DFT results

pyrochlore La2Hf2O7 in Fd-3m, (111) surface by r2SCAN (remark: may be polar) -> E_surf 1.56 J m-2
RbScF4 (001) in #59 by r2SCAN+rVV10 -> E_surf 0.41 J m-2
BaTeO4 (barium tellurate) in #60, (111) facet by r2SCAN -> E_surf 0.57 J m-2
SbTe2 (01-11) in #164 by r2SCAN+rVV10 -> E_surf 0.30 J m-2